Calculated properties

Formula  Space group  Case  Method  Remark  Result
Al3InP4  #215  Pt(i) center, atomically ordered alloy  G₀W₀@r2SCAN + r2SCAN relaxation energies  a lower state may be missing; spin-orbit coupling matters here, and is left out; less sure for a partly filled d or f shell; the host's gap may be too narrow; not converged with the cell's size; not checked against measurements  transition level above valence band (+1/0) 0.73 eV
SiOₓ glass (x = 1.5, simulated as Si44O66)  -  reaction Si-O + HCl → Si-Cl + H-O of one molecule with one Si-O bond, for one 1.63 Å bond taken because it yields a low product, with the molecule placed alongside but not yet reacted, the attacked Si being bonded to 4 O and the leaving O to 2 Si at an angle of 153° to that bond  r2SCAN+rVV10  the glass is a bond-switching model  distance from the attacked Si to the leaving O 1.64 Å; distance from the attacked Si to the molecule's Cl 3.32 Å; distance from the molecule's Cl to the transferred H 1.31 Å; distance from the leaving O to the transferred H 3.87 Å